DFT results

| crystal | space group | method | formation energy per atom [eV atom⁻¹] |
|---|---|---|---|
| tetragonal RbSr<sub>2</sub>Br<sub>4</sub>Cl | I4/mcm | r²SCAN+rVV10 | -2.41 |
| sudburyite (PdSb) | - | r²SCAN | -0.43 |